First-principles data

DFT (r2SCAN) gives the 197Au Mössbauer parameters of BiAuCa4 (No. 11) a quadrupole splitting (Au) of -2.53 mm/s, a field gradient Vzz (Au) of -23.2 ×10²¹ V/m² and a field gradient's asymmetry (Au) of 0.38. DFT (r2SCAN) gives Hg2La (No. 191) a field gradient Vzz (Hg) of 31.1 ×10²¹ V/m² and a field gradient's asymmetry (Hg) of 0.00. DFT (r2SCAN) gives SnMn2Na2S6 (No. 12) a Curie Weiss temperature of -127 K. r2SCAN+rVV10 predicts that BiPoI (No. 156) has a states at Fermi level with spin-orbit coupling of 0.03 per eV per atom. DFT (r2SCAN) gives BaBAsO5 (No. 152) (at 300 K) a four phonon percent of heat carrying phonons scattering of 11 and a tunnelling percent of conductivity of 23. DFT (r2SCAN) gives ordered Ge0.25Si0.75O2 (No. 154) a hole Frohlich coupling of 8.60. r2SCAN with HSE06 band edges predicts that the V_{Y} defect in spinel MgY2S4 (No. 227) (remark: further charges may be stable) has a transition level above valence band (+1/-2) of 1.37 eV, a transition level below conduction band (+1/-2) of 1.41 eV, a transition level above valence band (-2/-3) of 1.66 eV and a transition level below conduction band (-2/-3) of 1.12 eV. DFT (r2SCAN) predicts that AuPt2V (No. 123) has a field gradient's asymmetry (V) of 0.36, a field gradient Vzz (Pt) of 10.3 ×10²¹ V/m² and a field gradient's asymmetry (Pt) of 0.45.